compound, space group, case, method, remark, result
abstraction reaction SiH₃N(CH₃)₂ + H → SiH₃N(CH₂)(CH₃) + H₂ in the gas phase, -, -, transition-state theory with Eckart tunneling on CCSD(T)//ωB97X-D3(BJ), this method's rates of abstraction were about tenfold off measurements, "log10 of the rate constant in cm³ molecule⁻¹ s⁻¹ (100 °C, high-pressure limit) -13.2; log10 of the rate constant in cm³ molecule⁻¹ s⁻¹ (200 °C, high-pressure limit) -12.6; log10 of the rate constant in cm³ molecule⁻¹ s⁻¹ (300 °C, high-pressure limit) -12.2; log10 of the rate constant in cm³ molecule⁻¹ s⁻¹ (400 °C, high-pressure limit) -11.9"
quartz (silica), #154, "Cu substituting for Si, spin state with total moment 4 μB for defect charge +1 and 3 μB for defect charge 0", HISS, the same atoms are lower as another defect; a lower electronic state was found; such values missed their lab check, vertical emission energy if radiative (electron capture at charge +1) 6.32 eV; vertical photoionization energy (electron release from charge 0) 8.89 eV; vertical emission energy if radiative (hole capture at charge 0) 0.08 eV; vertical photoionization energy (hole release from charge +1) 2.65 eV
amorphous InGaZnO4 (cooled at 270 K/ps), -, "O atom (bonded to 2 In, 1 Ga and 1 Zn; to 1 In, 1 Ga and 1 Zn without the defect; 3.55 Å from the defect) at an O vacancy holding one H (charge +1; as H on metal; the missing O was bonded to 2 In and 2 Zn; nearest metals In at 1.9 Å, In at 2.4 Å, Zn at 2.8 Å, Zn at 2.8 Å and Zn at 3.0 Å)", r²SCAN, "not checked against measurements; a learned potential made the glass; without the cell's charged background, about 0.2 eV higher per unit of positive charge; with the core hole its sign may differ", initial-state O 1s binding-energy shift (relative to its element's mean in the defect-free film) 0.10 eV; initial-state O 1s binding-energy shift (relative to the same atom without the defect) 0.11 eV
(2×1)-reconstructed Si(100) carrying one Cl on every dimer atom, -, "etch step (*Si)2(*SiCl)Si• + Br2(g) → (*Si)2(*SiCl)SiBr + Br(g) (the dangling bond taking Br from Br2), 1.18 nm² slab cell", r2SCAN+rVV10, -, length of the new Si-Br bond in the product 2.22 Å